Computed values

When Au4Ca4Bi3Sb (P-43m) is calculated with vdW-DF-cx, the ΔHf is -0.7 eV per atom.
We ran LDA on Zr2VIn (P4/mmm) and found that its ΔHf is -0.1 eV per atom.